{"formula": "Ti₂Pd₂GaSb", "sg": "#40", "case": "P = 10 GPa", "xc": "r2SCAN", "maximum first-shell bond length around titanium [Å]": 3.036, "volume strain εV [%]": -6.208}
{"formula": "TiNb₄", "sg": "#12", "case": "uniaxial strain ∥ [100]: +1.6%", "xc": "r2SCAN", "maximum first-shell bond length around titanium [Å]": 3.299, "⟨ε⊥⟩ [%]": -0.540}
{"formula": "HfTi7O16", "sg": "P1", "case": "+2% uniaxial strain along [001]", "xc": "r2SCAN", "maximum first-shell bond length around titanium [Å]": 2.116, "⟨ε⊥⟩ [%]": -0.744}
{"formula": "TiVRh", "sg": "#13", "case": "P = 20 GPa", "xc": "r2SCAN", "maximum first-shell bond length around titanium [Å]": 3.103, "volume strain εV [%]": -8.585}
{"formula": "TiNb₁₁", "sg": "#71", "case": "P = 8 GPa", "xc": "r2SCAN", "maximum first-shell bond length around titanium [Å]": 2.827, "volume strain εV [%]": -4.264}
{"formula": "TiAlO₃", "sg": "#62", "case": "uniaxial strain ∥ [010]: -3%", "xc": "r2SCAN", "maximum first-shell bond length around titanium [Å]": 2.314, "⟨ε⊥⟩ [%]": 0.885}
{"formula": "Ti₂Si₂O₇", "sg": "#12", "case": "uniaxial strain ∥ [010]: +0.75%", "xc": "PBEsol", "maximum first-shell bond length around titanium [Å]": 2.097, "⟨ε⊥⟩ [%]": -0.268}
{"formula": "TiNiAl₆", "sg": "#12", "case": "P = 2.5 GPa", "xc": "r2SCAN", "maximum first-shell bond length around titanium [Å]": 2.811, "volume strain εV [%]": -2.049}
{"formula": "Zr₄TiTaN₆", "sg": "#38", "xc": "r2SCAN", "maximum first-shell bond length around titanium [Å]": 2.234}
{"formula": "TiCo₆Al₆", "sg": "#71", "case": "biaxial ε∥ = +2%, (001) plane", "xc": "PBEsol", "maximum first-shell bond length around titanium [Å]": 3.157, "(001) out-of-plane strain [%]": -1.474}
{"formula": "YScTi4Co2", "sg": "Pm", "case": "at 10 GPa", "xc": "r2SCAN", "maximum first-shell bond length around titanium [Å]": 2.388, "volume strain εV [%]": -8.688}
{"formula": "TiNbMo₁₄", "sg": "#65", "xc": "r2SCAN", "maximum first-shell bond length around titanium [Å]": 2.767}
{"formula": "Ti₃CoPd₂Ge₃", "sg": "#38", "case": "biaxial ε∥ = +0.5%, (001) plane", "xc": "r2SCAN", "maximum first-shell bond length around titanium [Å]": 3.425, "(001) out-of-plane strain [%]": -0.492}
{"formula": "TiGa₂", "sg": "#65", "case": "uniaxial strain ∥ [010]: +1.2%", "xc": "r2SCAN", "maximum first-shell bond length around titanium [Å]": 3.089, "⟨ε⊥⟩ [%]": -0.281}
{"formula": "Zr3TiSe8", "sg": "Cmmm", "case": "-1.5% uniaxial strain along [010]", "xc": "HSE06", "maximum first-shell bond length around titanium [Å]": 2.627, "⟨ε⊥⟩ [%]": 0.288}
{"formula": "Hf2ZrTiN4", "sg": "C2/m", "case": "-3% biaxial strain in the (100) plane", "xc": "r2SCAN", "maximum first-shell bond length around titanium [Å]": 2.214, "(100) out-of-plane strain [%]": 2.400}
{"formula": "Ti3Ru3IrPt2Sn3", "sg": "Imm2", "xc": "r2SCAN", "maximum first-shell bond length around titanium [Å]": 2.951}
{"formula": "ferroelectric perovskite cadmium titanate", "sg": "#33", "xc": "PBEsol", "maximum first-shell bond length around titanium [Å]": 2.073}
{"formula": "Hf3TiN2", "sg": "Amm2", "case": "-0.5% biaxial strain in the (001) plane", "xc": "r2SCAN", "maximum first-shell bond length around titanium [Å]": 2.127, "(001) out-of-plane strain [%]": 0.293}
{"formula": "Ti₄PtS₁₀", "sg": "#12", "case": "biaxial ε∥ = +3%, (001) plane", "xc": "r²SCAN+rVV10", "maximum first-shell bond length around titanium [Å]": 2.464, "(001) out-of-plane strain [%]": -2.083}
{"formula": "TiRh₂Al₅", "sg": "#8", "case": "uniaxial strain ∥ [001]: +0.8%", "xc": "r2SCAN", "maximum first-shell bond length around titanium [Å]": 3.376, "⟨ε⊥⟩ [%]": -0.270}
{"formula": "TiCo₆Si₅", "sg": "#65", "case": "P = 6 GPa", "xc": "PBEsol", "maximum first-shell bond length around titanium [Å]": 2.787, "volume strain εV [%]": -2.391}
{"formula": "Ti₅CrMn₆", "sg": "#71", "case": "uniaxial strain ∥ [010]: +3%", "xc": "r2SCAN", "maximum first-shell bond length around titanium [Å]": 3.023, "⟨ε⊥⟩ [%]": -0.704}
{"formula": "Ti3VN4", "sg": "Cmmm", "case": "-0.75% biaxial strain in the (001) plane", "xc": "r2SCAN", "maximum first-shell bond length around titanium [Å]": 2.104, "(001) out-of-plane strain [%]": 0.464}
{"formula": "TiPd2Ag4", "sg": "C2/m", "case": "at 10 GPa", "xc": "r2SCAN", "maximum first-shell bond length around titanium [Å]": 2.875, "volume strain εV [%]": -6.375}
{"formula": "orthorhombic TiPd martensite", "xc": "r2SCAN", "maximum first-shell bond length around titanium [Å]": 3.027}
{"formula": "TiNbGe₂Si₂", "sg": "#5", "case": "uniaxial strain ∥ [010]: -2.4%", "xc": "r2SCAN", "maximum first-shell bond length around titanium [Å]": 3.274, "⟨ε⊥⟩ [%]": 0.265}
{"formula": "Ba3ZrTi2O9", "sg": "Amm2", "case": "+0.5% biaxial strain in the (001) plane", "xc": "PBEsol", "maximum first-shell bond length around titanium [Å]": 2.042, "(001) out-of-plane strain [%]": -0.313}
{"formula": "Ti₄CN₃", "sg": "#65", "case": "uniaxial strain ∥ [010]: -0.8%", "xc": "r2SCAN", "maximum first-shell bond length around titanium [Å]": 2.146, "⟨ε⊥⟩ [%]": 0.160}
{"formula": "TiMo3N4", "sg": "P2/m", "case": "+4.5% biaxial strain in the (001) plane", "xc": "r2SCAN", "maximum first-shell bond length around titanium [Å]": 2.185, "(001) out-of-plane strain [%]": -2.279}
{"formula": "TiPt₃Al₅", "sg": "#44", "case": "uniaxial strain ∥ [100]: +3%", "xc": "r2SCAN", "maximum first-shell bond length around titanium [Å]": 2.599, "⟨ε⊥⟩ [%]": -0.900}